Calculated properties

crystal  symmetry  functional  result
monoclinic Cd<sub>2</sub>As<sub>3</sub>At  C2/c, monoclinic  r2SCAN+rVV10  minimum As–As interatomic distance 2.42 Å; Cd–As nearest-neighbor distance 2.66 Å; Cd–At nearest-neighbor distance 3.07 Å
ZrNi9Sb2  P4/mmm  DFT-r2SCAN  minimum Ni–Ni interatomic distance 2.59 Å; Ni–Sb nearest-neighbor distance 2.60 Å; Zr–Ni nearest-neighbor distance 2.62 Å
tetragonal Ti-Pt-Ga compound Ti<sub>2</sub>PtGa<sub>2</sub>  P4/mbm, tetragonal  DFT-r2SCAN  minimum Ga–Ga interatomic distance 2.44 Å; Pt–Ga nearest-neighbor distance 2.47 Å; Ti–Ga nearest-neighbor distance 2.63 Å
monoclinic Cs<sub>3</sub>LaAc<sub>2</sub>S<sub>6</sub> (cesium lanthanum actinium sulfide)  C2/m, monoclinic  r2SCAN+rVV10  La–S nearest-neighbor distance 2.93 Å; Ac–S nearest-neighbor distance 3.00 Å; Cs–S nearest-neighbor distance 3.53 Å
Ti2Co5ZnB2  P4/mbm  DFT-r2SCAN  Co–B nearest-neighbor distance 2.03 Å; Ti–B nearest-neighbor distance 2.42 Å; Co–Zn nearest-neighbor distance 2.44 Å
rhombohedral Np-Mn-Ir compound Np<sub>2</sub>MnIr<sub>3</sub>  R-3m, rhombohedral  DFT-r2SCAN  Mn–Ir nearest-neighbor distance 2.60 Å; Np–Ir nearest-neighbor distance 3.02 Å
tetragonal Mg-Rh-Zn-Sn compound MgRh<sub>4</sub>Zn<sub>2</sub>Sn  P4/mmm, tetragonal  DFT-r2SCAN  Mg–Rh nearest-neighbor distance 2.65 Å; Rh–Zn nearest-neighbor distance 2.65 Å; Rh–Sn nearest-neighbor distance 2.66 Å
PdAu8Sn2  Immm  DFT-r2SCAN  minimum Au–Au interatomic distance 2.82 Å; Au–Sn nearest-neighbor distance 2.85 Å; Pd–Au nearest-neighbor distance 2.85 Å
CdAs  Pbca  DFT-r2SCAN  minimum As–As interatomic distance 2.45 Å; Cd–As nearest-neighbor distance 2.65 Å
hexagonal Zr<sub>6</sub>GeTe<sub>2</sub>  P-62m, hexagonal  DFT-r2SCAN  Zr–Ge nearest-neighbor distance 2.71 Å; Zr–Te nearest-neighbor distance 2.93 Å
Mn6O7F5  C2  r2SCAN+U  Mn–O nearest-neighbor distance 1.83 Å; Mn–F nearest-neighbor distance 1.88 Å
trigonal MgScInBr<sub>6</sub> (magnesium scandium indium bromide)  P312, trigonal  r2SCAN+rVV10  Sc–Br nearest-neighbor distance 2.65 Å; Mg–Br nearest-neighbor distance 2.67 Å; In–Br nearest-neighbor distance 3.22 Å